Computed values

According to r2SCAN, with independent particles, monoclinic Sc₂HfN₃ [C2/m, #12] has a film k at 365 nm of 0.64 and a n (film, λ = 365 nm) of 2.60.
According to G₀W₀@r2SCAN, orthorhombic SrIrGa₄ [Pmma, #51] has a G0W0 electron lifetime at 2 eV of 13.7 fs, a G₀W₀ IMFP for 2 eV electrons of 5.9 nm, a G₀W₀ IMFP for 5 eV electrons of 1.3 nm, a G0W0 hole lifetime at 2 eV of 7.0 fs and a hole λ_inel (2 eV, G₀W₀) of 2.0 nm.
According to the Boltzmann equation for a metal (r2SCAN, scaled by Ziman's formula, with PBEsol's spin-orbit correction), hexagonal TaRhGa [P6₃/mmc, #194] (spin-orbit: if heavy) has an electrical resistivity due to phonon scattering at 77 K in the Ziman approximation, using r2SCAN with any correction for spin-orbit interaction of 4.68 uOhm cm.
According to r2SCAN, from the Fermi surface, trigonal Cu₂Al₃ [P3̄m1, #164] has a mean free-carrier plasma frequency ωpl of 6.22 eV.
At the r2SCAN level, monoclinic Zr₅O₂N [C2/c, #15] shows a minimum over directions of the r2SCAN phonon-limited resistivity ρ at 300 K of 92.96 uOhm cm.
At the r2SCAN level, cubic Sc₃HfN₄ [Pm3̄m, #221] shows a shear elastic modulus of 184 GPa and an elastic modulus of 437 GPa.
At the r2SCAN level, the (011̄2) face of rhombohedral Y₂Ti₂Co₁₅ [R3̄m, #166] shows a surface energy of 2.1 J/m².
At the r2SCAN level, LaIrGe3 [I4mm] shows a formation energy per atom of -0.8 eV atom⁻¹.
At the r2SCANh level, Na2Ti6O13 [C2/m] shows a calculated smallest direct band-gap energy Eg,dir of 4.38 eV, a mass density of 3.54 g/cm3 and a decomposition energy (negative if stable) of -1 meV atom⁻¹. In the lab, it shows a band gap of 3.5 eV (powder).
According to HSE06, Ba3MoO6 [P21/c] has a calculated E_gap of 3.5 eV.
At the HSE06 level, orthorhombic BiAlO₃ [Pcca, #54] shows a volume per atom of 13 Å³/atom.
At the PBEsol level, monoclinic Hf₅O₂ [C2/c, #15] shows a resistivity of a square wire of width 8 nm at 300 K of 104.8 uOhm cm.
At the r2SCAN level, hexagonal Nb₄GaC₂ [P6₃/mmc, #194] (spin-orbit: if heavy) shows a r2SCAN square-wire resistivity ρ (w = 8 nm, T = 300 K, any SOC correction included) of 28.2 uOhm cm.
At the r2SCAN level, triclinic V₂SiO₅ [P1̄, #2] (remark: the magnetic order is undecided) shows a largest atomic magnetic moment of 1.47 μ_B, a saturation magnetic polarisation Js of 0.00 T and a min(E_non-FM) − EFM of -33 meV per magnetic atom.
According to r2SCAN, orthorhombic trinickel boride [Pnma, #62] has a shear elastic modulus of 90 GPa and an elastic modulus of 241 GPa.
According to r2SCAN, the (112) face of tetragonal Pd₅GeSb [P4/mmm, #123] has a surface energy of 1.2 J/m².